{"formula": "CsAuSe", "sg": "Cmcm", "xc": "rev-vdW-DF2", "formation enthalpy [eV per atom]": -0.77}
{"formula": "CsSb2S4", "sg": "P-1", "xc": "DFT-r2SCAN", "formation enthalpy [eV per atom]": -0.64}
{"formula": "CsAuCd2", "sg": "R3m", "xc": "vdW-DF3-opt2", "formation enthalpy [eV per atom]": -0.20}
{"formula": "orthorhombic LiGaS2", "xc": "DFT-HSE06", "formation enthalpy [eV per atom]": -1.16}